DFT results

- ScPdSi (space group P-6m2), (11-20) facet, t_film = 10.6 Å: DFT-r2SCAN average nearest-neighbor distance 2.548 Å, slab thickness between the outermost nuclei 8.571 Å
- LaIr2Ga2 (space group P4/nmm): DFT-PBEsol volume per atom 18.7 Å3/atom
- In6TeS3Se2 (space group P3m1), P_S defect (site 2 of 3), 1/9 substitution: r2SCAN+rVV10 substitution energy 1.89 eV
- Rb4KF5 (space group I4/mmm), (100) surface, 3.9 Å film: DFT-r2SCAN IP 5.91 eV
- ZrAgAl, (100)-oriented film, thickness ≈ 11 Å: DFT-PBEsol density of states within about 0.2 eV of the Fermi energy 0.772 states/eV per atom
- LaY2B6 (space group R-3m): DFT-r2SCAN volume per atom 12.9 Å3/atom
- MgPtIn (space group F-43m): HISS density of states within about 0.4 eV of the Fermi energy 0.362 states/eV per atom
- Cu3AgTiTe4 (space group I222): DFT-r2SCAN volume per atom 25.0 Å3/atom
- CuTa2O6 (space group Imm2), (100) facet, t_film = 5.7 Å: DFT-HSE06 highest spin magnetic moment among all atomic sites 0.734 μB
- TiNbCSn (space group P-3m1), neutral V_Nb defect, 32-atom supercell: r2SCAN+SOC density of states within about 0.4 eV of the Fermi energy 0.469 states/eV per atom
- Pd2P (space group Cmc2_1): DFT (LDA) density of states within about 0.4 eV of the Fermi energy 0.341 states/eV per atom
- Ta3Pd (space group Cmmm), (100) surface, 10.3 Å film: DFT-PBEsol density of states within about 0.2 eV of the Fermi energy 0.998 states/eV per atom
- Sr2PtNi3Sb4 (space group P-4m2), neutral V_Sb defect (site 2 of 3), 30-atom simulation cell, with respect to the elemental phases: optB88-vdW (remark: doubtful: it includes the strain energy of another functional's geometry) ΔEf 0.90 eV
- MgAg2TeSe4 (space group Imma): DFT-r2SCAN unit cell dimension a 7.929 Å, lattice parameter b 8.026 Å, c lattice constant 11.28 Å
- Sr2Au4InSn3 (space group C222), Pt_Au defect (site 2 of 3), 1/12 substitution: r2SCAN+SOC (remark: doubtful: it includes the strain energy of another functional's geometry) substitution energy -0.42 eV
- BaSeAsPO8 (space group Cm): r2SCAN+D3(BJ) average electron effective mass 0.87 m₀